Calculated properties

## α-V2C(010)/monoclinic ZnV2O6(001) junction
r2SCAN+rVV10 results
remark: this method failed a lab check: work of separation
work of separation: 3.40 J/m²

## hexagonal Mg(0001)/hexagonal LaZn5(0001) junction
r2SCAN+rVV10 results
work of separation: 2.29 J/m²
shortest distance across: 2.76 Å
contact potential: -0.853 eV

## amorphous SiO2/HfO2 with an oxide layer of 75% Mo and 25% Y
r2SCAN results
remark: a learned potential made the glass
threshold shift: -0.345 V
added thickness: 4.02 Å
energy per cation from its crystalline oxide: -0.195 eV

## cubic SrPd2(100) on top of tetragonal Cu2HgSiTe4(001)
r2SCAN+rVV10 with HSE06 band edges results
remark: this method failed a lab check: a barrier's change between two metals on one substrate
electron barrier: 0.358 eV
hole barrier: 0.336 eV

## cubic CsPbCl3(100)/orthorhombic BaMgF4(010) junction, lattice match 2
r2SCAN+rVV10 results
work of separation: 0.467 J/m²
shortest distance across: 2.56 Å
interface dipole: -0.401 eV

## P4/nmm BiOI(001) on I-4 Cu2ZnSnS4(100)
r2SCAN+rVV10 results
work of separation: 0.199 J/m²

## BiOI/BiOBr heterobilayer
HSE06 with r2SCAN's spin-orbit shift results
calculated lower sheet's gap: 3.08 eV
calculated upper sheet's gap: 2.01 eV

## cubic RbMnF3(100)/cubic SrS(100)
r2SCAN+rVV10 with HSE06 band edges results
valence offset (film less substrate): -1.15 eV
conduction offset (film less substrate): 0.923 eV

## Fm-3m LiF(100) on Cmc21 BaZnF4(010)
r2SCAN+rVV10 with HSE06 band edges results
valence offset (film less substrate): -0.240 eV
conduction offset (film less substrate): 4.44 eV

## Pt on AlP(110)
r2SCAN results
interface energy: -1.46 J/m²

## I4/mmm SnF4(001) on I-42d AgInTe2(001)
r2SCAN+rVV10 results
work of separation: 0.157 J/m²
shortest distance across: 3.09 Å
interface dipole: 1.12 eV

## bcc Ta(110) on top of half-Heusler YPtSb(110)
r2SCAN+rVV10 with HSE06 band edges results
remark: this method failed a lab check: a barrier's change between two metals on one substrate
electron barrier: 0.555 eV
hole barrier: 0.0875 eV